- Na2PbHgCl6 (R3): hybrid DFT (HSE06) calculated minimum vertical gap between the valence and conduction bands 3.81 eV, calculated band gap with SOC 3.30 eV, calculated direct band gap with SOC 3.67 eV